Simulation summary

With HSE06, we obtain for a Ga dopant on a Pd site (Ga_Pd) (site 2 of 2) in sodium palladium oxide Na₂Pd₃O₄ (Immm) (1 of 12 replaced) (remark: doubtful) a total magnetic moment per cell of 0.500 Bohr magnetons and a highest spin moment of any atom of 0.348 Bohr magnetons.
Calculations on Ti2Co2Al (P4/mbm) with MACE-MPA-0 (machine-learned potential) yield a Hill-averaged shear modulus G_H of 50.89 GPa, an E_VRH of 137.1 GPa, a c11 of 209.3 GPa, a c12 of 150.6 GPa, a c13 of 109.3 GPa and a c33 of 196.6 GPa.
Calculations on the (101̄0) surface plane of nickel hydride Ni₂H (P3̄m1) (film 10.9 angstroms in thickness) with PBEsol yield a calculated E_gap of 0.00 eV.
Calculations on a thin (110)-oriented layer of strontium technetium oxide SrTcO₃ (~10 Å thick, indexed on the ordered crystal's axes) with WC yield an IP of 3.37 eV.